ordered LiCl0.5Br0.5 (space group P-4m2), neutral Br antisite on the Cl site (Br_Cl), 32-atom simulation cell, with respect to the elemental phases by PBEsol → ΔEf 0.4 eV
GaFe6(0001) (space group R-3m), 11.4 Å thin film by r2SCAN → average nearest-neighbor distance 2.439 Å, slab thickness d between the centres of the outermost atoms 10.73 Å, minimum atomic pair distance r_min 2.409 Å
AuPd2RhMg4(11-20) (space group R-3m), 6.7 Å thin film by HSE06 → vacuum work function 4.1 eV
BaZnBiSb (space group I4/mmm), (100) surface, 9.1 Å film by r2SCAN → DOS near EF (about ±0.2 eV) 0.206 states/eV per atom